Cu$_2$IrO$_5$ (space group C2/c) by r2SCAN meta-GGA → 46 component of the elastic stiffness tensor in Voigt notation 14.1 GPa
V$_6$GeAs (space group Pm$\bar{3}$) by r2SCAN meta-GGA → imaginary part of the interband dielectric function at 3 eV 21, imaginary part of the interband dielectric function at 5 eV 8.1
MgCrF$_5$ (space group P2$_1$/c) by r2SCAN+U → net magnetization 0.43 Bohr magnetons per atom
Y$_2$Mg$_3$Fe$_2$ (space group Cmmm) by r2SCAN meta-GGA → net magnetization 0.00 Bohr magnetons per atom
Ho5YN6 (space group C2/m) by r2SCAN meta-GGA → splitting of the top two valence bands 0.00 eV
K3Pd3As2 (space group R-3m) by r2SCAN+rVV10 → CIELAB lightness L* 57, a* coordinate in CIELAB color space 18, b* value 12, CIELAB chroma C* 21
Cs2ZrSe3 (space group Cmcm) by r2SCAN+rVV10 → EFG tensor eigenvalue V$_{zz}$ for Cs -5.40 ×10²¹ V/m², η$_Q$(Cs) 0.94, magnitude of C$_Q$(Cs) 0.448 MHz, highest-frequency Cs NQR line 0.087 MHz, EFG tensor eigenvalue V$_{zz}$ for Zr 3.50 ×10²¹ V/m², η$_Q$(Zr) 0.83
Ba$_2$GeIr$_3$O$_{12}$ (space group R$\bar{3}$m) by r2SCAN meta-GGA → net magnetization 0.00 Bohr magnetons per atom